DFT results

compound & method & result & expt. \\
\hline
film of strontium titanate (100) (Pm-3m) on magnesium oxide (100) (Fm-3m) & r2SCAN+rVV10 with HSE06 band edges & valence band offset Ev(SrTiO3) − Ev(MgO) -0.425 eV; conduction band offset Ec(SrTiO3) − Ec(MgO) -3.78 eV & the interface of MgO with SrTiO3: valence band offset = 0 eV (in size) \\
film of barium hydride chloride (001) (P4/nmm) on Li2AgSb(100) (F-43m) & r2SCAN+rVV10 with HSE06 band edges & valence band offset Ev(BaHCl) − Ev(Li2AgSb) -4.31 eV; conduction band offset Ec(BaHCl) − Ec(Li2AgSb) -0.542 eV & - \\
P42/mnm MnF2(100) on P21/c SrBiO3(010) & r2SCAN+rVV10 with HSE06 band edges & valence band offset Ev(MnF2) − Ev(SrBiO3) -1.11 eV; conduction band offset Ec(MnF2) − Ec(SrBiO3) 2.61 eV & - \\
Pm-3m SrTiO3(100) on I-42m Cu2CdSnTe4(001) & r2SCAN+rVV10 with HSE06 band edges & valence band offset Ev(SrTiO3) − Ev(Cu2CdSnTe4) -1.64 eV; conduction band offset Ec(SrTiO3) − Ec(Cu2CdSnTe4) 1.18 eV & - \\
film of lead zirconate (001) (Pbam) on YCuO2(11-20) (P6_3/mmc) & r2SCAN+rVV10 with HSE06 band edges & valence band offset Ev(PbZrO3) − Ev(YCuO2) -0.822 eV; conduction band offset Ec(PbZrO3) − Ec(YCuO2) -1.22 eV & - \\
Pbam Bi2Al4O9(010) on P42/mnm ZnF2(100) & r2SCAN+rVV10 with HSE06 band edges & valence band offset Ev(Bi2Al4O9) − Ev(ZnF2) 1.66 eV; conduction band offset Ec(Bi2Al4O9) − Ec(ZnF2) -0.632 eV & - \\
Pnma SrCaGe(001) on P42/mnm SnO2(100) & r2SCAN+rVV10 with HSE06 band edges & valence band offset Ev(SrCaGe) − Ev(SnO2) 3.42 eV; conduction band offset Ec(SrCaGe) − Ec(SnO2) 1.42 eV & - \\
film of zirconia(100) (P4_2/nmc) on InGaAs2(100) (P-4m2) [zincblende (110)] & r2SCAN+rVV10 with HSE06 band edges & valence band offset Ev(ZrO2) − Ev(InGaAs2) -3.15 eV; conduction band offset Ec(ZrO2) − Ec(InGaAs2) 1.98 eV & - \\
film of BaPdS2(110) (Cmcm) on zirconia(101) (P4_2/nmc) & r2SCAN+rVV10 with HSE06 band edges & valence band offset Ev(BaPdS2) − Ev(ZrO2) 3.04 eV; conduction band offset Ec(BaPdS2) − Ec(ZrO2) -1.45 eV & - \\
film of zinc thioaluminate (111) (Fd-3m) on hafnium disulfide (0001) (P-3m1) & r2SCAN+rVV10 with HSE06 band edges & valence band offset Ev(ZnAl2S4) − Ev(HfS2) 0.936 eV; conduction band offset Ec(ZnAl2S4) − Ec(HfS2) 2.50 eV & - \\
film of barium fluoride (110) (Fm-3m) on ScNiBi(110) (F-43m) & r2SCAN+rVV10 with HSE06 band edges & valence band offset Ev(BaF2) − Ev(ScNiBi) -5.79 eV; conduction band offset Ec(BaF2) − Ec(ScNiBi) 2.84 eV & - \\
film of Zr2N2S(0001) (P6_3/mmc) on titanium dioxide (101) (I4_1/amd) & r2SCAN+rVV10 with HSE06 band edges & valence band offset Ev(Zr2N2S) − Ev(TiO2) 2.26 eV; conduction band offset Ec(Zr2N2S) − Ec(TiO2) 0.100 eV & - \\
film of zirconium disulfide (0001) (P-3m1) on sodium fluoride (100) (Fm-3m) & r2SCAN+rVV10 with HSE06 band edges & valence band offset Ev(ZrS2) − Ev(NaF) 1.43 eV; conduction band offset Ec(ZrS2) − Ec(NaF) -5.73 eV & - \\
film of silicon(111) (Fd-3m) on gallium phosphate (0001) (P3_121) & r2SCAN+rVV10 with HSE06 band edges & valence band offset Ev(Si) − Ev(GaPO4) 5.09 eV; conduction band offset Ec(Si) − Ec(GaPO4) -0.506 eV & - \\
film of tin sesquisulfide (001) (Pnma) on barium fluoride (111) (Fm-3m) & r2SCAN+rVV10 with HSE06 band edges & valence band offset Ev(Sn2S3) − Ev(BaF2) 4.02 eV; conduction band offset Ec(Sn2S3) − Ec(BaF2) -3.59 eV & - \\
film of thorium oxysulfide (001) (P4/nmm) on cadmium bromide (0001) (P6_3mc) [4H polytype] & r2SCAN+rVV10 with HSE06 band edges & valence band offset Ev(ThOS) − Ev(CdBr2) 1.27 eV; conduction band offset Ec(ThOS) − Ec(CdBr2) -0.766 eV & - \\
film of rubidium chloride (100) (Fm-3m) on Ca4Sb2O(001) (I4/mmm) & r2SCAN+rVV10 with HSE06 band edges & valence band offset Ev(RbCl) − Ev(Ca4Sb2O) -4.79 eV; conduction band offset Ec(RbCl) − Ec(Ca4Sb2O) 0.133 eV & - \\
film of calcium stannate (010) (Pnma) on AlInAs2(100) (P-4m2) [zincblende (110)], coincidence cell 3 & r2SCAN+rVV10 with HSE06 band edges & valence band offset Ev(CaSnO3) − Ev(AlInAs2) -2.97 eV; conduction band offset Ec(CaSnO3) − Ec(AlInAs2) -0.157 eV & - \\
film of barium bismuthate (10-1) (C2/m) on germanium telluride (110) (Fm-3m) & r2SCAN+rVV10 with HSE06 band edges & valence band offset Ev(BaBiO3) − Ev(GeTe) -0.646 eV; conduction band offset Ec(BaBiO3) − Ec(GeTe) -0.339 eV & - \\
film of alumina(01-12) (R-3c) on SrSi6N8(010) (Imm2), coincidence cell 2 & r2SCAN+rVV10 with HSE06 band edges & valence band offset Ev(Al2O3) − Ev(SrSi6N8) -2.84 eV; conduction band offset Ec(Al2O3) − Ec(SrSi6N8) 0.914 eV & - \\
film of arsenic telluride (201) (C2/m) on boron phosphide (110) (F-43m) & r2SCAN+rVV10 with HSE06 band edges & valence band offset Ev(As2Te3) − Ev(BP) 0.305 eV; conduction band offset Ec(As2Te3) − Ec(BP) -0.980 eV & - \\
film of copper gallium oxide (01-12) (R-3m) on silicon(100) (Fd-3m) & r2SCAN+rVV10 with HSE06 band edges & valence band offset Ev(CuGaO2) − Ev(Si) -1.10 eV; conduction band offset Ec(CuGaO2) − Ec(Si) 0.224 eV & - \\
I-42d MgGeAs2(001) on R3m CsGeI3(11-20) & r2SCAN+rVV10 with HSE06 band edges & valence band offset Ev(MgGeAs2) − Ev(CsGeI3) -0.809 eV; conduction band offset Ec(MgGeAs2) − Ec(CsGeI3) -0.364 eV & - \\
film of molybdenum disulfide (0001) (R3m) on molybdenum ditelluride (0001) (P6_3/mmc) & r2SCAN+rVV10 with HSE06 band edges & valence band offset Ev(MoS2) − Ev(MoTe2) -0.312 eV; conduction band offset Ec(MoS2) − Ec(MoTe2) -0.110 eV & the interface of MoTe2 with MoS2: valence band offset = 0.9 eV (in size, atomically thin van der Waals heterostructure, XPS and UV-Vis absorption), conduction band offset = 0.46 eV (in size, atomically thin van der Waals heterostructure, XPS and UV-Vis absorption) \\